{"compound": "low-density amorphous InGaZnO4 (5.53 g/cm³)", "system": "In atom (bonded to 5 O at 2.10 to 2.28 Å), non-defective cell, melt-quench realization 5", "method": "DFT-r2SCAN", "remark": "such values missed their lab check, which had only other elements; a learned potential made the glass", "¹¹⁵In nuclear quadrupole coupling constant (C_Q) [MHz]": -187, "EFG tensor asymmetry": 0.75}